Within HSE06, the (11-20) surface plane of Cd3SSeTe in #156 (d_slab = 8.8 Å) is found to have a calculated band gap of 2.16 eV.
A (110)-oriented surface of orthorhombic TiTaSi$_{4}$ in No. 22 (d$_{slab}$ = 8.3 Å) was studied in r²SCAN+rVV10, where its DOS within ~0.2 eV of E$_{F}$ equals 0.502 states/eV per atom.
Within LDA, trigonal ZrSeTe in No. 156 is found to have a DOS within ~0.2 eV of E$_{F}$ of 0.266 states/eV per atom and a mean Fermi speed of 4.388 10⁵ m/s.
The (001) surface of AlPO4 in P21 (4.5 Å film) was studied in PBEsol, where its ⟨d$_{NN}$⟩ equals 1.572 angstrom, its slab thickness between the outermost nuclei equals 2.393 angstrom and its minimum distance between any two atoms equals 1.527 angstrom.
Within PBE, trigonal MgCdZnTe$_{3}$ in No. 156 is found to have a cell volume per atom of 33.4 Å3/atom.
Ba2WTeO8 in I-4 was studied in PBE, where its CBM effective mass equals 1.01 m0.
Within rSCAN, Si substituting for As in In5GaN4As2 in P31m (1 in 6) (remark: doubtful: it includes the strain energy of another functional's geometry) is found to have a substitution energy of 1.92 eV.
Within PBE, a Bi atom occupying a Zr lattice site (BiZr) in orthorhombic ordered Zr$_{0.25}$Ti$_{0.75}$N in No. 65 (1 out of 4) is found to have a DOS within ~0.4 eV of E$_{F}$ of 0.441 states/eV per atom.
Neutral Li in an interstitial position (Li$_\text{i}$) in alpha-quartz silica in No. 152 (27-atom simulation cell, O-rich chemical potentials) was studied in PBEsol, where its defect formation enthalpy ΔH$_{f}$ equals 1.29 eV.
CoCu2 in Fm-3m was studied in MACE-MPA-0 (machine-learned potential), where its K$_{0}$ equals 88 GPa.
Within r²SCAN, a Ni atom occupying a Li lattice site (NiLi) (3-fold site) in hexagonal LiCaSn in No. 187 (1 out of 12) is found to have a length of lattice vector a of 4.848 angstrom, a lattice parameter c of 10.95 angstrom, an average nearest-neighbor distance at the 3-coordinate dopant site of 2.676 angstrom and a relative variation of the volume per atom of -1.112 %.
Within HSE06, a (110)-oriented surface of zircon-type bismuth vanadate (d$_{slab}$ = 5.2 Å) is found to have a calculated E$_{g}$ (direct) of 4.751 eV.
Within PBEsol, the neutral O vacancy (VO) (next to 2 Ti) in monoclinic barium titanate in No. 6 (30-site supercell, all Δμ = 0 relative to the elemental phases) is found to have a defect formation enthalpy ΔH$_{f}$ of 5.50 eV.
Within PBE+D3(BJ), a (11$\bar{2}$0)-oriented surface of rhombohedral CuGaSTe in No. 160 (d$_{slab}$ = 4.0 Å) is found to have a VBM depth below vacuum of 5.34 eV.
Within r²SCAN, a (110)-oriented surface of tetragonal ordered CdS$_{0.5}$Se$_{0.5}$ in No. 123 (d$_{slab}$ = 11.0 Å) is found to have a VBM depth below vacuum of 5.40 eV.
Within PBE+D3(BJ), a sheet of BiSbSeTe2 in R3m (1 layer) (remark: doubtful) is found to have a VBM depth below vacuum of 5.08 eV.
Within PBEsol, a neutral Li interstitial in 2H-CuGaO2 in P63/mmc (32-atom cell) is found to have a maximum displacement of a host atom from its unrelaxed position of 0.273 angstrom.
Within PBE, La2PdPt3Ga3Al3 in P3m1 (remark: doubtful: it includes the strain energy of another functional's geometry) is found to have an E$_{form}$ of -0.86 eV atom⁻¹.
In the lab, undoped HfSiO4 (amorphous) shows a band gap of 6.0 eV. Within HSE06@PBE, a Bi atom occupying a Hf lattice site (BiHf) in cubic hafnium silicate in No. 216 (1 out of 4) is found to have a calculated largest spacing between adjacent energy levels near the Fermi level of 3.945 eV, a calculated energy of the lowest unoccupied state relative to the highest occupied state of 1.553 eV, a total magnetic moment per cell of 1 Bohr magnetons and a maximum atom-resolved spin moment of 0.140 Bohr magnetons.
As measured, SnSe2 (P-3m1) has an electron affinity of 5.18 eV (n-type). A sheet of 1T-SnSe2 in P-3m1 (1 layer) was studied in HSE06@PBE, where its electron affinity (EA) equals 5.03 eV.
Within rigid-ion Morse (force field), GeSiO4 in P2 is found to have a cell volume per atom of 14.4 Å3/atom.
In the lab, WTe2 (Pmn21) shows a formation enthalpy of -38 kJ/mol (single crystal, 298.15 K, fluorine combustion calorimetry). 2H-tungsten ditelluride in No. 194 was studied in MACE-MPA-0 (machine-learned potential) (remark: doubtful: it includes the strain energy of another functional's geometry), where its E$_{form}$ equals -0.11 eV atom⁻¹.
A (10$\bar{1}$0)-oriented surface of trigonal Cd$_{5}$MgS$_{5}$Se in No. 157 (d$_{slab}$ = 18.6 Å) was studied in CHGNet 0.3.0 (machine-learned potential), where its surface formation energy equals 0.20 J/m².
The (11-20) surface of CuPt-ordered InGaSb2 in R3m (4.5 Å film) was studied in PBEsol, where its ⟨d$_{NN}$⟩ equals 2.656 angstrom, its slab thickness between the outermost nuclei equals 3.031 angstrom and its minimum distance between any two atoms equals 2.606 angstrom.